| Formula | Symmetry | Functional | Formation energy [eV atom⁻¹] |
|---|---|---|---|
| CaAgP | P-62m | DFT (r2SCAN) | -0.87 |